Simulation summary

[r²SCAN] NiCu8P3 [P63]: magnetic moment per atom = 0.00 μB/atom
[r²SCAN] Co4IrPd4 [Cmcm, orthorhombic]: ΔE_f = 0.05 eV atom⁻¹
[r²SCAN] FeCu [P4/nmm]: cell volume per atom = 11.8 A^3/atom
[HSE] AcFeO3 [R-3c, rhombohedral]: calculated VBM–CBM gap = 3.72 eV